crystal & system & functional & CBM depth below vacuum [eV] \\
\hline
CdBr2 & sheet & rSCAN & 3.76 \\